crystal  space group  functional  result
Pd<sub>6</sub>Sn<sub>2</sub>Ge  P-6, #174  DFT (r2SCAN)  density 10.66 g/cm³; energy above competing phases 46 meV/atom; cohesive energy 4.39 eV/atom; states at Fermi level 0.24 per eV per atom
NaLiCuOF<sub>2</sub>  P-1, #2  DFT (r2SCAN)  density 3.99 g/cm³; energy above competing phases 52 meV/atom; cohesive energy 4.10 eV/atom
SnS<sub>3</sub>  P2<sub>1</sub>/m, #11  r²SCAN+rVV10  density 2.84 g/cm³; energy above competing phases 52 meV/atom; cohesive energy 3.51 eV/atom
LiSi2B  P42/nmc  DFT (r2SCAN)  density 2.39 g/cm³; energy above competing phases 5 meV/atom; cohesive energy 4.43 eV/atom
PdIn<sub>2</sub>Se<sub>4</sub>  P-1, #2  r²SCAN+rVV10  density 6.60 g/cm³; energy above competing phases 94 meV/atom; cohesive energy 3.43 eV/atom; states at Fermi level 0.21 per eV per atom
MgNi<sub>3</sub>Fe<sub>5</sub>Cr<sub>3</sub>O<sub>16</sub>  R3m, #160  DFT (r2SCAN)  density 5.18 g/cm³; energy above competing phases 22 meV/atom; cohesive energy 5.28 eV/atom
PdGaS<sub>3</sub>  Imm2, #44  r²SCAN+rVV10  density 4.16 g/cm³; energy above competing phases 61 meV/atom; cohesive energy 3.89 eV/atom
LiMgCo<sub>3</sub>Sn<sub>3</sub>  C2/m, #12  DFT (r2SCAN)  density 6.82 g/cm³; cohesive energy 3.42 eV/atom; states at Fermi level 0.411 per eV per atom